DFT results

monoclinic GeC6As2H18Cl4 (P21/c) was studied in HSE, where its calculated band gap equals 3.93 eV.
cubic intermetallic LuRh2Tl (Fm-3m) was studied in r²SCAN, where its volume equals 17.7 Å³ per atom.
The (131) surface of orthorhombic intermetallic ThCuAl2 (Cmcm) was studied in r²SCAN, where its adsorption energy of H2O by r2SCAN equals -0.90 eV, its adsorption energy of NH3 by r2SCAN equals -1.04 eV and its adsorption energy of H2O less that of NH3 by r2SCAN equals 0.148 eV.
BeSiAsP (Cc) was studied in r²SCAN, where its formation energy equals -0.38 eV per atom.
The neutral V(Zn) defect in cubic Ba3Zn5In2O11 (barium zinc indium oxide) (F-43m) (at the Zn-rich extreme) was studied in r²SCAN, where its formation energy equals 5.63 eV.
Within r²SCAN, monoclinic intermetallic MnCo2Ni8 (C2/m) is found to have an elongation of the equilibrium shape of 1.004, a flatness of the equilibrium shape of 1.01, a mean surface energy of the equilibrium shape of 2.25 J/m², a formation energy of a 5 nm particle of 0.138 eV per atom and a sphericity of the equilibrium shape of 0.92.
Within r²SCAN, the (10-17) surface of MgSn2O3 (R-3) is found to have a surface energy of 0.06 J/m².
Within r²SCAN, Ni2HfSb (P63/mmc) is found to have a formation energy of -0.54 eV per atom.
Within HSE, monoclinic Ca7AlIr16O48 (calcium aluminum iridium oxide) (Cm) is found to have a calculated band gap of 1.14 eV.
orthorhombic Ba5Nb2O10 (barium niobium oxide) (Cmc21) was studied in r²SCAN, where its density equals 5.88 g/cm³ and its cohesive energy equals 6.12 eV/atom.
Within HSE, orthorhombic NbZrO4F (P2221) is found to have a bulk modulus in HSE06 of 150 GPa, a shear modulus in HSE06 of 68 GPa and a Young's modulus in HSE06 of 178 GPa.
Within G₀W₀@r2SCAN, orthorhombic Y4O4S3 (Amm2) (start: r²SCAN) is found to have a least direct gap by G0W0 from r2SCAN of 3.60 eV and an excess of the least direct gap over the band gap by G0W0 from r2SCAN of 0.00 eV.